Al12Cr (Im-3), (001) slab, 7.5-Å-thick slab
functional: LDA
remark: doubtful
DOS spin polarization near E_F: -15.84 %

AlAg7 (P-1), neutral N interstitial defect, 24-atom cell, Ag-rich growth conditions
functional: PET-OMAD-S (machine-learned potential)
E_f: 1.84 eV

TaW5 (C2/m), neutral Ta-on-W antisite (site 1 of 3), 36-atom cell, Ta-rich
functional: r²SCAN
E_f: -0.42 eV

CrN (I4/mmm), Mn substituting for Cr, 1 in 16
functional: GGA-PBEsol
remark: doubtful: the moment doesn't fit the electron count, so bands are partly filled on this k-mesh
electronic DOS in a window of about ±0.4 eV centered on the Fermi energy: 0.469 states/eV per atom
DOS spin polarization near E_F: -4.94 %
total spin magnetic moment of the cell: 0.508 Bohr magnetons
largest local magnetic moment (spin contribution): 2.520 Bohr magnetons